According to PBEsol+U, monoclinic Cr2CaO6 (space group C2/m) (remark: doubtful) has a calculated widest gap near the Fermi level of 0.618 eV.
According to TASK, trigonal SnPb2STe2 (space group P3m1) has a calculated widest gap near the Fermi level of 1.204 eV and a calculated gap between filled and empty levels of 1.204 eV.
According to hybrid DFT (HSE06), a neutral vacant Se site (VSe) (site 1 of 3) in monoclinic MgNa4Si2Se6 (space group C2) (simulation box of 26 atoms) has a calculated widest gap near the Fermi level of 2.664 eV and a calculated gap between filled and empty levels of 2.664 eV. Measurements on undoped MgNa4Si2Se6 (monoclinic, C2) find a band gap of 2.85 eV.
At the DFT (r2SCAN) level, cubic CrLaF6 (space group Fm-3m) shows a calculated widest gap near the Fermi level of 3.508 eV and a calculated gap between filled and empty levels of 3.508 eV.